Simulation summary

According to rigid-ion Morse (force field), gadolinium oxide (Gd$_2$O$_3$) in P$\bar{4}$m2 has a lowest zone-center optical phonon frequency (negative if imaginary) of -103.8 cm^-1.